DFT results

According to WC, Ag2HgSiSeTe3 (P1) has a mean electron effective mass of 0.17 m_e.
According to PBEsol, Hf3N8Si3 (C2) has a mean electron effective mass of 0.63 m_e.
According to GLLB-SC, AlO3Si (P-31m) ((0001) in-plane biaxial strain of +1.5%) has a mean electron effective mass of 2.34 m_e.
At the r²SCAN level, AlAs5B2Ga2 (Cm) (+1% (010) biaxial strain, out-of-plane dimension fixed) (remark: doubtful: the k-points may have missed a band edge, or a crossing of bands) shows a mean electron effective mass of 0.35 m_e.
At the PBEsol level, BaLi2O4Si (I-42m) shows a mean electron effective mass of 0.49 m_e.
At the AM05 level, GaH5Na2 (P4/mmm) (lattice fixed to that of Na2AlH5) shows a mean electron effective mass of 0.38 m_e.
At the rVV10 level, C4H4As8 (P21/c) (remark: doubtful) shows a mean electron effective mass of 0.66 m_e.
At the PBEsol level, a two-dimensional (2D) nanosheet of Mo2S6W (in-plane εxx = εyy = +4.5%) shows a mean electron effective mass of 0.33 m_e.